DFT results

Formula & Symmetry & Method & Result \\
\hline
C15H17FN2O5 & P2_1 & r2SCAN+rVV10 shifted to the HSE06 gap & refractive index at long wavelengths 1.64; electronic permittivity 2.68; refractive index at 589 nm 1.66; birefringence at long wavelengths 0.103; birefringence at 589 nm 0.111; Abbe number 38 \\
BaRhZn3 & Pm-3m & r2SCAN meta-GGA & states at the Fermi level per eV per atom of its element (Ba 5d) 0.92; states at the Fermi level per eV per atom of its element (Rh 4d) 0.25; states at the Fermi level per eV per atom of its element (Zn 3d) 0.009 \\
Fe14GaSi & P4/mmm & r2SCAN meta-GGA & states at the Fermi level per eV per atom of its element (Fe 3d) 0.44; states at the Fermi level per eV per atom of its element (Ga 4s) 0.074; states at the Fermi level per eV per atom of its element (Ga 4p) 0.18; states at the Fermi level per eV per atom of its element (Si 3p) 0.31 \\
Mg2CrO2(BO3) & Pbam & r2SCAN+U shifted to the HSE06 gap & refractive index at 589 nm (along a) 1.82; refractive index at 589 nm (along b) 1.79; refractive index at 589 nm (along c) 1.85 \\
NiIrPt6 & I4/mmm & r2SCAN meta-GGA & mean Bader basin volume (Ni) 9.5 Å³; mean Bader basin volume (Ir) 15.0 Å³; mean Bader basin volume (Pt) 15.5 Å³ \\
CuZnCr4S8 & F-43m & r2SCAN meta-GGA & magnetisation 0.53 T; spin polarisation at Fermi level 95 % \\
Sc3Ru3As2P & P-62m & r2SCAN meta-GGA & formation energy -1.2 eV per atom \\
K2SiS3 & P-1 & r2SCAN+rVV10 shifted to the HSE06 gap & refractive index at 589 nm (at 6° from a) 1.90; refractive index at 589 nm (at 45° from b) 1.99; refractive index at 589 nm (at 47° from c) 2.00 \\